ordered SnSe$_{0.75}$S$_{0.25}$ (space group Pm, monoclinic), Mössbauer hyperfine parameters of 119Sn by r²SCAN+rVV10 -> mean isomer shift δ with respect to CaSnO$_{3}$ or SnO$_{2}$ 3.28 mm/s
KHgScF$_{6}$ (space group P-31c, trigonal) by r²SCAN+SOC -> valence-band spin splitting 0.00 meV, valence-band spin-splitting constant 0.00 eV Å, conduction-band spin splitting 0.00 meV, spin-splitting parameter α of the conduction band 0.00 eV Å
K$_{3}$PdCl$_{5}$ (space group P4/mbm, tetragonal) by r²SCAN+rVV10 -> average electron effective mass 5.70 m_0
SrIn$_{2}$Ga$_{2}$ (space group I4/mmm, tetragonal) by r²SCAN -> number of electrons in occupied 4p states per Ga atom 2.5, occupied Ga 4p band centre relative to E$_{F}$ -3.16 eV
C$_{20}$H$_{17}$ClN$_{2}$O$_{4}$ (space group P1, triclinic) by r²SCAN+rVV10 -> valence-band separation E$_{v1}$ − E$_{v2}$ 0.01 eV
VMnCo2 (space group Fm-3m) by r²SCAN -> interband ε$_{2}$ at 3 eV 24, interband ε$_{2}$ at 5 eV 7.5
YMgNi (space group C2/m, monoclinic) by r²SCAN -> compression modulus 64 GPa
Ca$_{2}$MgAu$_{9}$Zn$_{2}$ (space group C222, orthorhombic) by r²SCAN -> lightness (L*) 87, CIELAB red-green coordinate a* -3, color parameter b* 6, C*$_{ab}$ 7
Pd6Sn2Se (space group P-62m) by r²SCAN -> optical absorption per unit volume of a small spherical particle in water between 400 and 700 nm 21 μm²/μm³, optical absorption per unit volume of a small spherical particle in water between 700 and 1350 nm 4.7 μm²/μm³
Zr$_{2}$Cu$_{2}$Zn (space group P4/mbm, tetragonal) by r²SCAN -> product of resistivity and electron mean free path along the least favourable axis 31.0 ×10⁻¹⁶ Ω m²
Ag$_{2}$CdMnBr$_{6}$ (space group R3, rhombohedral) by r²SCAN+U+rVV10 -> average electron effective mass 0.26 m_0
MnSi$_{4}$P$_{4}$ (space group P1, triclinic) by r²SCAN -> average Mn Bader charge 0.37 e, average Si Bader charge 1.43 e, average P Bader charge -1.53 e